DFT results

Crystal  Case  Theory  Remark  Height-matched single-line IR intensity gained per simulation cell [km/mol]
adsorbate-free Ge(100) with tilted dimers in a p(2×2) arrangement  gain peak (mostly the C-C stretch of CH3 bonded to C) in the infrared difference spectrum (after less before, reacting groups only, field normal to the surface, 20 cm-1 line width) of the step Hf(NEtMe)4 → Hf(NEtMe)3* + NEtMe*, 1.3 nm² cell  r2SCAN+rVV10  not checked against measurements; the product may have lower forms  30